Simulation summary

Formula & Symmetry & System & Functional & Result \\
\hline
Sn4GePb3 & Pmm2 & - & PET-OMat-S (machine-learned potential) & lowest q = 0 optical phonon frequency ν$_{opt}$ (minus sign if imaginary) 12.98 cm-1 \\
KTlS$_3$ & Cmc2$_1$ & sheared by +3.38% between the [001] and [010] axes & evGW@r2SCAN & calculated direct band gap 2.465 eV \\
HInO$_2$ & R3m & - & hybrid DFT (HSE06) & formation enthalpy -1.4 eV atom⁻¹ \\
BaRh2Si & R-3m & - & hybrid DFT (HSE06) & DOS within ~0.2 eV of E$_F$ 0.291 states/eV per atom; mean carrier speed at the Fermi energy 5.752 10⁵ m/s \\